CoNiAl₂ intermetallic (Pm), (001) biaxial strain, ε = -0.8% | PET-OMat-S (machine-learned potential) | E_strained − E_unstrained 1.517 meV atom⁻¹ | average in-plane normal stress (+ tensile, − compressive) -2.513 GPa
silver copper chloride (Ag₃Cu₂Cl₅) (C2/m), (010) biaxial strain, ε = -1% | GGA-PBEsol | E_strained − E_unstrained 0.728 meV atom⁻¹
β-PbO₂ (P4₂/mnm), uniaxially strained by -2% along [001] | SevenNet-l3i5 (machine-learned potential) | E_strained − E_unstrained 2.761 meV atom⁻¹ | axial stress under uniaxial loading (tensile positive) -3.032 GPa
ordered Sn₀.₇₅Si₀.₂₅ (P3m1), (0001) biaxial strain, ε = -1% | GGA-PBE | E_strained − E_unstrained 2.453 meV atom⁻¹ | average in-plane normal stress (+ tensile, − compressive) -1.081 GPa